Relaxed structures from a DFT study of P on N's site at the threading mixed (a+c) dislocation in AlN (P63mc)

They can include metastable forms and reference structures, such as a clean host or a free molecule. Learned potentials proposed many of the starting structures, and made any amorphous part.

The defect in the dipole's cell (Al336N335P, charge -1, net moment 1 μB), relaxed in r2SCAN:
672
Lattice="18.421 -18.8895 1.8583 18.7425 18.8895 -2.6399 0 0 9.9566" pbc="T T T"
N 13.564 11.758 -1.62
N 22.913 11.655 -1.534
Al 27.493 7.229 -1.414
N 16.735 11.744 -1.431
N 19.857 11.696 -1.402
Al 25.947 9.851 -1.268
N 21.602 14.376 -1.256
N 18.547 14.417 -1.196
N 15.42 14.52 -1.245
Al 26.066 4.579 -1.068
Al 24.438 7.208 -1.087
Al 13.516 9.92 -1.118
Al 15.118 7.199 -0.983
Al 22.885 9.872 -0.993
Al 24.477 12.52 -1.008
Al 23.025 4.528 -0.861
Al 18.263 7.217 -0.875
Al 21.369 7.205 -0.911
Al 16.669 9.924 -0.913
Al 19.799 9.897 -0.874
Al 15.178 12.676 -0.871
N 20.423 17.106 -0.95
N 17.348 17.177 -0.933
Al 27.871 2.02 -0.824
Al 16.828 4.517 -0.796
Al 19.949 4.524 -0.777
Al 18.33 12.605 -0.755
Al 21.428 12.572 -0.802
Al 31.372 1.246 -0.719
Al 24.806 1.869 -0.72
Al 34.498 1.006 -0.64
Al 18.659 1.825 -0.591
Al 21.739 1.828 -0.63
Al 17.043 15.351 -0.555
Al 20.122 15.291 -0.542
N 31.878 4.679 -0.297
Al 18.933 18.019 -0.248
Al 28.342 -3.327 -0.062
Al 9.441 0.457 -0.066
Al 33.413 3.702 -0.097
N 7.099 4.42 -0.007
Al 6.559 0.782 0.065
Al 3.506 0.872 0.075
Al 13.174 -3.682 0.234
N 28.999 4.628 0.324
N 8.837 7.107 0.313
Al 5.434 3.541 0.395
N 10.378 4.274 0.491
N 27.447 7.244 0.466
N 10.414 9.936 0.484
N 8.731 -4.672 0.641
Al 8.622 3.438 0.611
N 25.907 9.878 0.617
Al 11.77 -6.379 0.711
Al 30.365 -6.202 0.657
Al 30.571 3.831 0.737
Al 7.195 6.214 0.706
N 11.966 7.119 0.672
N 7.185 -7.281 0.797
N 26.048 4.565 0.813
N 24.416 7.213 0.799
N 13.545 9.916 0.795
Al 29.028 6.385 0.884
N 15.134 7.182 0.928
N 22.861 9.889 0.899
N 24.429 12.56 0.879
Al 10.261 -9.028 0.977
Al 10.281 -3.878 1.008
N 32.7 -1.517 0.961
N 13.672 4.413 0.971
N 23.028 4.52 1.03
N 18.271 7.208 1.028
N 21.365 7.205 0.984
Al 27.48 8.998 1.04
N 16.68 9.921 0.996
N 19.792 9.905 1.025
N 15.207 12.675 1.04
N 27.905 1.964 1.062
N 16.847 4.494 1.11
N 19.961 4.511 1.122
Al 10.363 6.131 1.055
N 18.319 12.624 1.149
N 21.397 12.599 1.095
Al 8.754 -6.42 1.209
N 5.846 -4.579 1.18
Al 32.375 -3.335 1.236
N 31.381 1.435 1.18
N 24.817 1.854 1.176
Al 11.946 8.979 1.222
N 29.528 -0.528 1.262
N 34.505 1.07 1.267
N 12.492 1.617 1.331
N 15.59 1.767 1.31
N 18.677 1.806 1.31
N 21.753 1.813 1.268
Al 25.986 6.347 1.297
N 17.011 15.383 1.34
N 26.56 -0.757 1.398
Al 27.625 3.751 1.362
Al 13.557 6.261 1.432
Al 24.418 8.984 1.373
Al 13.595 11.742 1.41
N 20.075 15.33 1.354
N 7.806 -1.97 1.507
N 20.478 -0.898 1.502
N 23.537 -0.882 1.46
Al 12.151 3.446 1.544
Al 22.928 6.313 1.536
Al 15.098 9.008 1.49
N 4.749 -1.834 1.621
N 11.314 -1.329 1.634
N 14.336 -0.991 1.632
N 17.41 -0.912 1.555
Al 34.307 -0.762 1.634
Al 24.6 3.652 1.612
Al 16.719 6.312 1.607
Al 19.84 6.314 1.636
Al 18.235 9.012 1.603
Al 21.342 8.991 1.563
Al 16.731 11.722 1.649
Al 22.928 11.651 1.555
N 22.327 -14.385 1.716
N 19.212 -14.336 1.729
Al 7.402 -3.752 1.741
N 19.201 -3.609 1.732
N 22.262 -3.611 1.687
N 25.307 -3.583 1.695
N 28.21 -3.309 1.741
Al 31.297 -0.511 1.704
Al 15.312 3.587 1.719
Al 21.536 3.619 1.734
Al 19.854 11.687 1.679
N 18.891 18.061 1.65
N 9.413 0.489 1.796
Al 26.416 1.04 1.814
Al 29.528 1.342 1.844
Al 18.44 3.617 1.769
N 33.387 3.792 1.777
Al 21.582 14.358 1.828
Al 15.411 14.466 1.786
N 16.154 -14.27 1.884
N 20.93 -11.688 1.87
N 24.078 -11.735 1.93
N 19.422 -8.995 1.95
N 22.538 -9.025 1.921
N 17.829 -6.308 1.95
N 20.915 -6.318 1.854
N 24.032 -6.325 1.88
N 16.153 -3.631 1.854
Al 23.335 0.932 1.893
Al 18.51 14.402 1.87
Al 18.849 -17.971 1.959
N 17.834 -11.647 1.97
N 25.686 -9.027 2.046
Al 4.424 -3.643 2.001
N 6.567 0.822 1.954
Al 14.115 0.839 2.009
N 3.524 0.901 1.974
Al 17.177 0.903 1.982
Al 20.254 0.914 1.951
Al 33.023 2.011 2.019
N 16.339 -8.981 2.126
N 27.192 -6.252 2.051
N 13.146 -3.757 2.1
Al 22.052 -1.793 2.139
Al 25.132 -1.75 2.1
Al 28.171 -1.557 2.06
Al 17.317 17.133 2.148
Al 20.391 17.08 2.127
Al 20.735 -15.294 2.219
N 14.77 -11.609 2.247
N 14.773 -6.342 2.18
Al 18.984 -1.798 2.188
Al 11.171 0.526 2.181
Al 17.667 -15.254 2.298
Al 20.762 -4.507 2.349
Al 23.835 -4.498 2.343
Al 15.927 -1.822 2.275
Al 9.488 -1.483 2.339
Al 6.357 -1.015 2.291
N 5.456 3.575 2.302
Al 22.472 -12.615 2.425
N 13.268 -8.976 2.448
Al 17.714 -4.507 2.44
Al 26.948 -4.388 2.408
Al 12.89 -1.969 2.396
Al 3.264 -0.92 2.353
Al 19.372 -12.582 2.451
Al 20.975 -9.905 2.504
Al 24.099 -9.927 2.547
Al 19.389 -7.203 2.511
Al 22.485 -7.216 2.471
N 8.637 3.442 2.501
N 30.425 3.731 2.511
Al 16.316 -12.54 2.641
Al 17.895 -9.883 2.614
Al 25.632 -7.188 2.566
N 11.718 -6.346 2.589
N 30.482 -6.106 2.639
Al 14.708 -4.554 2.649
N 7.22 6.227 2.614
N 11.73 -11.602 2.666
Al 16.337 -7.206 2.686
Al 8.195 1.599 2.658
Al 5.116 1.746 2.666
Al 2.035 1.805 2.671
Al 27.246 -9.932 2.755
N 10.153 -3.66 2.777
Al 31.963 4.617 2.815
N 28.96 6.362 2.765
Al 14.839 -9.86 2.878
N 10.211 -9 2.858
Al 28.808 -7.077 2.89
N 27.43 8.978 2.923
Al 13.298 -12.492 3.041
Al 13.296 -7.215 3.01
N 10.416 6.127 2.977
N 8.699 -6.364 3.088
Al 11.707 -4.56 3.107
N 32.307 -3.406 3.139
Al 7.098 4.379 3.054
N 11.98 8.957 3.141
N 27.523 3.681 3.229
N 25.931 6.316 3.184
Al 11.792 -9.863 3.266
N 13.585 6.241 3.343
N 24.381 8.968 3.261
N 13.662 11.683 3.314
N 12.136 3.452 3.438
Al 29.097 4.614 3.443
N 22.889 6.289 3.43
Al 8.802 7.09 3.369
N 15.131 8.984 3.401
N 22.915 11.655 3.444
Al 10.27 -7.255 3.454
N 34.27 -0.745 3.52
N 24.538 3.611 3.504
N 16.721 6.291 3.512
N 19.819 6.296 3.535
N 18.24 9.006 3.506
N 21.327 8.983 3.458
Al 10.371 9.903 3.534
Al 30.733 -4.339 3.624
N 7.301 -3.664 3.605
N 31.294 -0.529 3.574
N 15.293 3.564 3.626
N 21.491 3.589 3.633
Al 10.415 4.3 3.574
Al 27.492 7.23 3.565
N 16.758 11.73 3.556
N 19.864 11.694 3.577
N 26.377 0.994 3.717
N 29.503 1.307 3.736
N 18.41 3.59 3.673
Al 11.948 7.125 3.732
Al 25.947 9.851 3.711
N 21.606 14.376 3.721
N 15.514 14.49 3.678
Al 8.85 -4.629 3.76
N 23.288 0.896 3.795
N 18.559 14.421 3.771
N 18.865 -17.937 3.862
Al 7.233 -7.264 3.896
N 4.358 -3.595 3.89
N 14.088 0.802 3.904
N 17.142 0.868 3.88
N 20.211 0.88 3.851
N 33.018 2.044 3.899
Al 26.065 4.581 3.912
Al 24.438 7.209 3.891
Al 13.544 9.888 3.88
N 22.013 -1.827 4.04
N 25.095 -1.782 4.009
N 28.154 -1.581 3.963
Al 32.662 -1.62 3.996
Al 13.649 4.455 4.033
Al 15.125 7.186 4
Al 22.887 9.872 3.985
Al 24.478 12.52 3.97
N 20.421 17.107 4.028
N 20.752 -15.266 4.122
N 18.942 -1.833 4.086
N 11.152 0.555 4.055
Al 23.025 4.529 4.118
Al 18.266 7.213 4.104
Al 21.37 7.205 4.068
Al 16.678 9.915 4.07
Al 19.802 9.895 4.104
Al 15.202 12.668 4.113
N 17.341 17.167 4.053
N 17.673 -15.217 4.193
N 20.734 -4.533 4.248
N 23.828 -4.525 4.25
N 15.885 -1.862 4.171
N 9.431 -1.377 4.239
N 6.302 -0.959 4.192
Al 27.87 2.029 4.157
Al 16.831 4.513 4.184
Al 19.95 4.522 4.201
Al 18.34 12.607 4.222
Al 21.432 12.572 4.177
N 19.371 -12.56 4.346
N 22.483 -12.594 4.327
Al 5.857 -4.6 4.279
N 17.67 -4.537 4.332
N 26.945 -4.455 4.326
N 12.871 -2.025 4.274
N 3.214 -0.872 4.253
Al 34.489 0.988 4.34
Al 31.377 1.249 4.262
Al 21.739 1.828 4.348
Al 24.806 1.872 4.261
N 20.968 -9.898 4.403
N 19.362 -7.213 4.406
N 22.472 -7.226 4.374
Al 29.558 -0.503 4.371
Al 12.494 1.684 4.402
Al 15.575 1.797 4.386
Al 18.66 1.824 4.388
Al 20.128 15.291 4.436
N 16.302 -12.511 4.527
N 17.873 -9.874 4.506
N 24.105 -9.926 4.455
N 25.635 -7.213 4.48
N 14.645 -4.591 4.532
Al 23.533 -0.865 4.537
Al 26.57 -0.75 4.498
N 8.145 1.663 4.548
Al 17.065 15.34 4.456
Al 17.374 -17.027 4.583
N 16.292 -7.219 4.574
Al 7.75 -2.044 4.606
Al 17.398 -0.889 4.634
Al 20.467 -0.882 4.581
N 1.995 1.848 4.569
N 5.078 1.793 4.565
N 27.266 -9.955 4.669
Al 28.403 -3.344 4.712
Al 4.715 -1.865 4.699
Al 11.286 -1.209 4.73
Al 14.324 -0.948 4.709
N 31.878 4.674 4.682
Al 18.93 18.019 4.731
Al 19.246 -14.37 4.813
Al 22.345 -14.415 4.79
N 14.801 -9.862 4.764
N 28.838 -7.132 4.793
Al 19.196 -3.592 4.813
Al 22.263 -3.592 4.767
Al 25.343 -3.549 4.779
N 13.256 -12.492 4.918
Al 20.943 -11.7 4.948
N 13.238 -7.241 4.893
Al 20.911 -6.305 4.931
Al 24.021 -6.305 4.947
Al 16.155 -3.606 4.941
Al 9.44 0.456 4.912
Al 33.413 3.697 4.881
Al 16.211 -14.31 4.977
Al 24.07 -11.746 4.999
Al 19.433 -8.992 5.031
Al 22.533 -9.018 4.996
Al 17.836 -6.296 5.033
N 11.621 -4.64 4.974
Al 6.558 0.782 5.043
N 7.095 4.414 4.969
Al 17.868 -11.661 5.057
N 11.743 -9.881 5.147
Al 25.663 -9.024 5.114
Al 27.166 -6.238 5.115
Al 3.502 0.871 5.054
Al 16.367 -8.98 5.216
Al 13.174 -3.682 5.213
Al 14.826 -11.63 5.341
N 10.21 -7.285 5.333
Al 14.794 -6.324 5.275
N 28.997 4.621 5.305
N 8.827 7.088 5.286
Al 5.431 3.539 5.373
N 27.447 7.241 5.444
N 10.38 9.871 5.447
Al 13.312 -8.991 5.543
N 30.96 -4.452 5.542
N 10.377 4.269 5.468
Al 30.486 -6.345 5.595
N 8.732 -4.671 5.619
Al 8.62 3.436 5.588
N 11.965 7.11 5.649
N 25.908 9.877 5.595
Al 11.77 -6.379 5.689
Al 30.569 3.827 5.718
Al 7.188 6.205 5.684
Al 11.789 -11.631 5.766
N 7.185 -7.28 5.776
N 26.052 4.557 5.793
N 24.418 7.21 5.778
N 13.533 9.927 5.794
N 32.674 -1.54 5.864
N 13.672 4.412 5.95
Al 29.026 6.381 5.862
N 15.132 7.184 5.911
N 22.862 9.887 5.877
N 24.43 12.559 5.857
Al 10.261 -9.028 5.956
Al 10.282 -3.877 5.986
N 27.915 1.944 6.045
N 23.032 4.515 6.01
Al 10.36 6.125 6.033
N 18.271 7.209 6.007
N 21.366 7.203 5.963
Al 27.48 8.996 6.019
N 16.676 9.924 5.976
N 19.792 9.902 6.003
N 15.167 12.689 6.028
N 16.847 4.495 6.09
N 19.963 4.51 6.101
N 18.318 12.621 6.125
N 21.397 12.597 6.074
Al 8.755 -6.42 6.188
N 5.848 -4.579 6.158
Al 32.497 -3.406 6.232
N 29.557 -0.569 6.25
N 34.497 1.049 6.242
N 31.384 1.415 6.161
N 21.758 1.812 6.247
N 24.831 1.838 6.158
Al 11.935 8.97 6.2
N 12.492 1.617 6.309
N 15.591 1.767 6.289
N 18.679 1.806 6.288
Al 27.627 3.737 6.345
Al 25.988 6.342 6.276
N 20.095 15.328 6.333
N 23.55 -0.886 6.436
N 26.6 -0.815 6.386
Al 13.556 6.26 6.411
Al 24.418 8.981 6.351
Al 13.507 11.8 6.407
N 17.071 15.371 6.357
N 17.335 -16.989 6.48
N 7.806 -1.97 6.485
N 17.412 -0.913 6.533
N 20.484 -0.899 6.48
Al 12.151 3.445 6.523
Al 22.929 6.309 6.515
Al 15.088 9.019 6.469
Al 21.342 8.989 6.542
Al 22.929 11.649 6.534
N 4.748 -1.833 6.598
N 11.315 -1.33 6.612
N 14.337 -0.991 6.61
Al 34.282 -0.794 6.62
Al 24.605 3.642 6.591
Al 16.717 6.314 6.587
Al 19.84 6.315 6.614
Al 18.232 9.015 6.582
Al 16.709 11.734 6.615
N 18.906 18.066 6.627
N 22.325 -14.387 6.694
N 19.209 -14.338 6.708
Al 7.403 -3.751 6.719
N 19.209 -3.609 6.71
N 22.284 -3.609 6.667
N 25.377 -3.578 6.681
N 28.498 -3.483 6.656
Al 31.322 -0.548 6.702
Al 15.312 3.587 6.698
Al 18.441 3.618 6.748
Al 21.538 3.618 6.713
Al 19.851 11.683 6.656
N 20.928 -11.688 6.848
N 20.917 -6.317 6.831
N 16.156 -3.631 6.833
N 9.413 0.489 6.774
Al 26.434 1.009 6.796
Al 29.538 1.316 6.828
N 33.389 3.784 6.753
Al 21.593 14.356 6.807
Al 15.407 14.51 6.783
Al 18.845 -17.973 6.938
N 16.154 -14.272 6.862
N 24.074 -11.738 6.908
N 17.833 -11.647 6.949
N 19.421 -8.994 6.928
N 22.536 -9.023 6.9
N 17.829 -6.308 6.928
N 24.034 -6.323 6.853
N 6.567 0.822 6.932
Al 20.256 0.913 6.929
Al 23.34 0.928 6.872
Al 18.541 14.392 6.86
N 25.678 -9.035 7.025
N 27.178 -6.28 7.02
Al 4.427 -3.643 6.978
Al 28.224 -1.634 7.017
Al 14.115 0.838 6.987
N 3.523 0.902 6.952
Al 17.178 0.903 6.96
Al 33.023 2.001 7
N 16.339 -8.981 7.105
N 13.147 -3.757 7.078
Al 22.059 -1.792 7.119
Al 25.137 -1.75 7.094
Al 17.331 17.141 7.118
Al 20.4 17.079 7.104
Al 20.733 -15.296 7.198
N 14.77 -11.61 7.226
N 14.773 -6.342 7.159
Al 18.987 -1.798 7.166
Al 11.171 0.526 7.159
Al 17.664 -15.259 7.276
Al 20.774 -4.506 7.327
Al 23.866 -4.496 7.319
Al 30.143 -4.386 7.318
Al 15.928 -1.822 7.253
Al 9.488 -1.482 7.317
Al 6.357 -1.014 7.269
Al 3.264 -0.92 7.332
N 5.455 3.575 7.281
Al 19.371 -12.583 7.429
Al 22.469 -12.617 7.403
N 13.268 -8.978 7.426
Al 22.485 -7.213 7.449
N 30.333 -6.328 7.439
Al 17.718 -4.506 7.418
Al 26.994 -4.417 7.376
Al 12.89 -1.969 7.374
Al 20.974 -9.905 7.482
Al 24.092 -9.931 7.527
Al 19.39 -7.202 7.489
Al 25.617 -7.196 7.548
N 8.636 3.442 7.478
N 30.427 3.726 7.492
Al 16.316 -12.542 7.62
N 11.729 -11.605 7.645
Al 17.895 -9.883 7.592
N 11.719 -6.346 7.567
Al 14.71 -4.554 7.627
Al 8.194 1.599 7.637
Al 5.116 1.746 7.645
Al 2.033 1.804 7.649
N 7.218 6.225 7.593
Al 27.225 -9.964 7.735
Al 16.338 -7.206 7.665
N 28.961 6.36 7.743
N 10.211 -9.001 7.836
N 10.154 -3.661 7.755
Al 31.966 4.613 7.793
Al 14.839 -9.861 7.857
Al 28.75 -7.183 7.858
N 27.43 8.977 7.902
Al 13.298 -12.495 8.019
Al 13.297 -7.216 7.988
N 32.606 -3.218 8.024
Al 7.098 4.378 8.034
N 10.414 6.125 7.956
N 8.699 -6.364 8.066
Al 11.708 -4.56 8.085
N 11.967 8.955 8.119
Al 11.792 -9.865 8.245
N 27.524 3.676 8.209
N 25.931 6.315 8.162
N 24.38 8.967 8.239
N 13.583 6.244 8.322
Al 10.27 -7.256 8.432
N 12.136 3.452 8.416
Al 29.098 4.612 8.42
N 22.889 6.288 8.408
Al 8.8 7.089 8.352
N 15.114 9.007 8.377
N 21.324 8.984 8.437
N 34.297 -0.707 8.512
N 24.538 3.609 8.481
N 16.716 6.298 8.491
N 19.817 6.298 8.514
N 18.233 9.012 8.485
Al 10.365 9.903 8.523
N 7.304 -3.665 8.583
N 31.32 -0.532 8.578
N 15.292 3.565 8.604
N 21.49 3.589 8.611
Al 10.416 4.301 8.553
Al 8.852 -4.63 8.738
N 26.377 0.985 8.69
N 29.496 1.282 8.709
N 18.408 3.592 8.651
Al 11.946 7.127 8.71
N 18.863 -17.938 8.839
N 20.211 0.88 8.829
N 23.287 0.893 8.772
Al 7.233 -7.265 8.874
N 4.366 -3.596 8.868
N 28.147 -1.634 8.9
N 14.089 0.802 8.882
N 17.142 0.869 8.858
N 33.017 2.052 8.881
N 22.012 -1.827 9.018
N 25.09 -1.786 8.992
Al 32.707 -1.627 8.982
N 11.152 0.556 9.033
Al 13.649 4.457 9.011
N 20.751 -15.266 9.1
N 15.885 -1.862 9.149
N 18.942 -1.833 9.064
N 17.671 -15.221 9.169
N 20.733 -4.533 9.224
N 23.826 -4.527 9.218
N 9.432 -1.377 9.217
N 6.305 -0.959 9.171
N 3.22 -0.872 9.231
N 19.37 -12.561 9.325
N 22.483 -12.594 9.306
Al 5.862 -4.602 9.257
N 17.67 -4.537 9.31
N 26.954 -4.455 9.272
N 12.871 -2.025 9.252
Al 29.558 -0.543 9.338
N 20.967 -9.898 9.381
N 24.104 -9.926 9.434
N 19.361 -7.213 9.384
N 22.471 -7.225 9.352
Al 12.495 1.685 9.38
Al 15.575 1.798 9.364
N 16.301 -12.514 9.505
N 17.872 -9.875 9.484
N 25.629 -7.21 9.462
N 14.644 -4.591 9.51
Al 23.531 -0.866 9.521
Al 26.579 -0.759 9.467
N 8.147 1.665 9.527
N 1.999 1.85 9.548
N 5.08 1.795 9.544
Al 17.368 -17.034 9.559
N 16.292 -7.219 9.553
Al 7.752 -2.045 9.585
Al 17.398 -0.889 9.612
Al 20.466 -0.882 9.56
N 27.258 -9.966 9.653
N 14.801 -9.863 9.742
P 30.502 -4.085 9.712
Al 22.264 -3.594 9.744
Al 4.719 -1.865 9.677
Al 11.286 -1.209 9.708
Al 14.324 -0.948 9.687
Al 19.244 -14.372 9.79
Al 22.344 -14.415 9.768
N 28.8 -7.172 9.788
Al 19.196 -3.593 9.791
Al 25.344 -3.558 9.758
N 13.257 -12.496 9.896
Al 20.942 -11.7 9.927
N 13.238 -7.242 9.871
Al 20.911 -6.304 9.909
Al 24.019 -6.303 9.929
Al 16.155 -3.606 9.919
Al 16.211 -14.314 9.955
Al 17.868 -11.663 10.035
Al 24.07 -11.746 9.978
Al 19.433 -8.992 10.01
Al 22.532 -9.018 9.974
Al 17.836 -6.296 10.012
N 11.621 -4.64 9.952
N 11.744 -9.882 10.125
Al 25.664 -9.022 10.092
Al 27.168 -6.226 10.096
Al 16.367 -8.981 10.194
Al 14.826 -11.631 10.319
N 10.21 -7.286 10.311
Al 14.794 -6.324 10.253
Al 13.312 -8.991 10.521
Al 11.79 -11.632 10.744
N 17.344 -16.979 11.457
